First-principles data

rev-vdW-DF2 run on S (space group P3₂21), uniaxial strain ∥ [0001]: +1% (remark: doubtful: it relaxed to a cell whose proportions differ from the given one's by over 8%) finished: energy relative to the unstrained cell = 0.901 meV/atom, uniaxial stress, positive in tension = 1.215 GPa
MACE-MPA-0 (machine-learned potential) run on antiperovskite Sc₃InN, uniaxial strain ∥ [001]: +1% finished: energy relative to the unstrained cell = 0.802 meV/atom, uniaxial stress, positive in tension = 1.429 GPa
DFT-LDA run on MgPbSSe (space group R3m), uniaxial strain ∥ [0001]: -1.2% finished: energy relative to the unstrained cell = 0.773 meV/atom, uniaxial stress, positive in tension = -0.913 GPa
MACE-MPA-0 (machine-learned potential) run on LaNa₂BiS₄ (space group P1̄), -3% [001] uniaxial strain, lateral dimensions fixed finished: energy relative to the unstrained cell = 4.773 meV/atom, uniaxial stress, positive in tension = -2.167 GPa